Calculated properties

Co1 Ni2 Ru1 [R3m, No. 160] by r2SCAN+rVV10 → N(E) within ~0.2 eV of EF 1.131 states/eV per atom, spin polarization around the Fermi energy -14.85 %, largest local spin magnetic moment μ_spin 2.039 μB
NbO [Pm-3m] by AM05 → N(E) within ~0.2 eV of EF 0.378 states/eV per atom, arithmetic mean of the Voigt and Reuss shear moduli 160.3 GPa, polycrystalline Young's modulus (Hill) 400.0 GPa, C11 589.0 GPa, C12 101.8 GPa, C44 120.4 GPa
TaNbC2 [Imm2], on the lattice of TaNbN2 by DFT-PBE → N(E) within ~0.2 eV of EF 0.749 states/eV per atom, Fermi-surface average of vF 3.521 10⁵ m/s
Fe3 N1 V1 [P4/mmm, No. 123] by DFT-PBE (remark: doubtful) → N(E) within ~0.2 eV of EF 0.921 states/eV per atom, spin polarization around the Fermi energy -37.06 %, largest local spin magnetic moment μ_spin 2.663 μB
Ba1 O6 Ru2 Sr1 [Amm2, No. 38] by rSCAN → N(E) within ~0.2 eV of EF 0.545 states/eV per atom
TiN (titanium nitride), on the lattice of HfN by revTPSS → N(E) within ~0.2 eV of EF 0.542 states/eV per atom, Fermi-surface average of vF 5.847 10⁵ m/s
Cu1 Ni1 [R-3m, No. 166], on the lattice of PdNi by DFT (LDA) (remark: doubtful) → N(E) within ~0.2 eV of EF 1.018 states/eV per atom, spin polarization around the Fermi energy -28.17 %
PtSi [Pmmn] by BLYP → N(E) within ~0.2 eV of EF 0.139 states/eV per atom
SbTaS4 [P-6m2] by r2SCAN+rVV10 → N(E) within ~0.2 eV of EF 0.602 states/eV per atom
In4As3N [P-43m] by DFT-PBEsol → N(E) within ~0.2 eV of EF 0.110 states/eV per atom
Mn2GaAlPb2 [P4mm], on the lattice of Mn2GaAlSn2 by DFT-PBEsol → N(E) within ~0.2 eV of EF 0.626 states/eV per atom, spin polarization around the Fermi energy -13.03 %, largest local spin magnetic moment μ_spin 2.197 μB
O6 Ru1 Sr2 Zr1 [I4/m, No. 87] by DFT-PBEsol → N(E) within ~0.2 eV of EF 0.258 states/eV per atom, spin polarization around the Fermi energy -94.19 %, largest local spin magnetic moment μ_spin 1.063 μB